First-principles data

| formula | space group | system | theory | remark | result |
|---|---|---|---|---|---|
| tetragonal Hf<sub>3</sub>Si<sub>2</sub> | P4/mbm | Sb<sub>Si</sub>, 1/12 substitution | r²SCAN-L | doubtful: it includes the strain energy of another functional's geometry | substitutional energy 1.12 eV |
| tetragonal PtPdSi | P4/nmm | In<sub>Si</sub>, 1/8 substitution | r²SCAN+SOC | - | electronic DOS in a window of about ±0.4 eV centered on the Fermi energy 0.152 states/eV per atom |
| Y2CuGa | - | (110) film, about 7 Å thick, with In for the outermost Ga | GGA-PBEsol | - | E<sub>vac</sub> − E<sub>F</sub> 3.89 eV |
| monoclinic SrY<sub>2</sub>F<sub>8</sub>(001) surface | C2 | slab thickness = 10.3 Å | DFT-LDA | - | electron affinity 2.04 eV |
| hexagonal Pt<sub>2</sub>SnSi<sub>2</sub> | P6<sub>3</sub>/mmc | - | r²SCAN+SOC | - | electronic DOS in a window of about ±0.4 eV centered on the Fermi energy 0.276 states/eV per atom |
| monoclinic AlB<sub>3</sub>P<sub>3</sub>As | Pm | Se<sub>As</sub>, 1/8 substitution | SCAN+rVV10 | doubtful: it includes the strain energy of another functional's geometry | substitutional energy 1.21 eV |
| KCl2 | C2/m | (010) surface, 4.3 Å film | DFT-LDA | - | valence band maximum below the vacuum level 6.55 eV |
| hexagonal La<sub>3</sub>CoGa<sub>3</sub>Ge<sub>2</sub> | P-62m | - | PBEsol+DMFT | - | largest long-lived d-shell local moment in the paramagnetic state 0.293 μ_B; largest equal-time local magnetic moment of any d shell 1.486 μ_B; mass enhancement m*/m 1.246 |
| monoclinic Al<sub>2</sub>V<sub>2</sub>O<sub>7</sub>(001) surface | C2/c | slab thickness = 14.5 Å | HSE06 hybrid DFT | - | valence band maximum below the vacuum level 6.20 eV |
| orthorhombic Ba<sub>4</sub>Ag<sub>3</sub>Ga | Pmm2 | Vac<sub>Ag</sub><sup>0</sup> (site 1 of 3), 32-atom cell, chemical potentials of the pure elements | GGA-PBEsol | - | defect formation enthalpy ΔH<sub>f</sub> 0.65 eV |
| monoclinic ordered InSe<sub>0.75</sub>S<sub>0.25</sub> | P2/m | two-dimensional (2D) nanosheet, 2 monolayers | HSE12s | - | electron band mass 0.19 mₑ |
| Mg3Y3CuSi2 | P-62m | - | r2SCAN meta-GGA | - | electronic DOS in a window of about ±0.2 eV centered on the Fermi energy 0.256 states/eV per atom |
| cubic K<sub>2</sub>NaCrH<sub>6</sub> | Fm-3m | Cr<sub>i</sub><sup>0</sup>, 30-atom cell, chemical potentials of the pure elements | DFT-LDA | doubtful: it includes the strain energy of another functional's geometry | defect formation enthalpy ΔH<sub>f</sub> 3.80 eV |
| AgIn8 | I4/mmm | - | r²SCAN+rVV10 | doubtful: it includes the strain energy of another functional's geometry | E<sub>form</sub> 0.02 eV atom⁻¹ |
| tetragonal KNaCdSnS<sub>4</sub> | I-4 | Ga<sub>Cd</sub>, 1/4 substitution | GGA-PBEsol | - | substitutional energy 0.82 eV |
| cubic Al<sub>4</sub>P<sub>3</sub>N | Pm-3m | - | LAK | - | V/N 14.3 Å3/atom |
| tetragonal Y<sub>2</sub>SbTe(110) surface | P4/mmm | slab thickness = 12.2 Å | GGA-PBEsol | doubtful | electronic DOS in a window of about ±0.2 eV centered on the Fermi energy 0.338 states/eV per atom |
| monoclinic MgCd<sub>7</sub>Se<sub>6</sub>Te<sub>2</sub> | C2 | Cd<sub>Te</sub><sup>0</sup>, 32-atom cell, chemical potentials of the pure elements | HSE06 hybrid DFT | doubtful: it includes the strain energy of another functional's geometry | defect formation enthalpy ΔH<sub>f</sub> 3.15 eV |
| rhombohedral nickel phosphorus triselenide (NiPSe<sub>3</sub>) | R-3 | two-dimensional (2D) nanosheet, 1 layer thick | rev-vdW-DF2 | not the ground state | E<sub>vac</sub> − E<sub>F</sub> 5.01 eV |
| CdAt2 | R-3m | sheet, 2 layers | MGGAC | - | valence band maximum below the vacuum level 6.38 eV |
| monoclinic PdAuSn<sub>6</sub>Sb<sub>2</sub>(100) surface | C2 | slab thickness = 5.8 Å | MGGAC | - | calculated E<sub>g</sub> 0.00 eV |
| hexagonal Ba<sub>2</sub>TlPCl<sub>2</sub>(11-20) surface | P-6m2 | slab thickness = 4.4 Å | WC | - | electron affinity 2.52 eV |
| monoclinic NbW<sub>3</sub>S<sub>4</sub>Te<sub>4</sub> | Pm | Fe<sub>W</sub> (next to 1 S), 1/6 substitution | GGA-PBEsol | - | electronic DOS in a window of about ±0.4 eV centered on the Fermi energy 0.344 states/eV per atom; spin polarization near E<sub>F</sub> 14.43 %; net spin magnetic moment per cell 1.421 μ_B; maximum local spin moment 1.788 μ_B |
| trigonal Co<sub>2</sub>BiO<sub>6</sub> | P-31m | - | GGA-PBEsol | - | min. optical phonon freq. at Γ (imag. as negative) 61.87 cm^-1 |
| orthorhombic Ta<sub>4</sub>Ga<sub>2</sub>N(100) surface | Pbam | slab thickness = 7.2 Å | HSE12s | - | electronic DOS in a window of about ±0.2 eV centered on the Fermi energy 0.533 states/eV per atom |
| tetragonal Zn<sub>3</sub>Al | P4/mmm | Ag<sub>Zn</sub> (next to 4 Al and 8 Zn), 1/24 substitution | HSE06 hybrid DFT | - | electronic DOS in a window of about ±0.4 eV centered on the Fermi energy 0.262 states/eV per atom |
| fergusonite lutetium niobate | - | Re<sub>Lu</sub>, 1/4 substitution | sX-LDA | - | calculated max. energy gap near E<sub>F</sub> 1.503 eV; calculated ε(lowest unoccupied) − ε(highest occupied) 1.103 eV; net spin magnetic moment per cell 2 μ_B; maximum local spin moment 2.408 μ_B |
| Sc3IrRh2Sn3 | P-62m | - | r2SCAN meta-GGA | - | E<sub>form</sub> -0.88 eV atom⁻¹ |
| orthorhombic Ti<sub>2</sub>ZnO | Cmcm | - | GGA-PBEsol | - | E<sub>form</sub> -1.44 eV atom⁻¹ |
| Nb7Pt | R-3m | neutral Nb vacancy (site 3 of 3), 32-atom cell | HSE06 hybrid DFT | - | electronic DOS in a window of about ±0.4 eV centered on the Fermi energy 0.701 states/eV per atom |
| Sn3Si5CGe7 | Cm | neutral Ge vacancy (site 1 of 7), 48-atom cell | HSE06 hybrid DFT | - | electronic DOS in a window of about ±0.4 eV centered on the Fermi energy 0.124 states/eV per atom |
| cubic NbCr<sub>4</sub>Ga | F-43m | Si<sub>Ga</sub>, 1/4 substitution | AM05 | - | substitutional energy -0.39 eV |